Calculated properties

O vacancy with added N near the interface of amorphous Al2O3 on ZnO(11-20), 0.5 Å into the amorphous Al2O3 from interface 1 by DFT (r2SCAN) (remark: one site in one model; one charge is only metastable; the glass itself may hold the carrier; includes a wider rearrangement of the stack; the same calculation in HSE06 missed its lab check) → ε(+2/+1) − E_VBM, ZnO 0.02 eV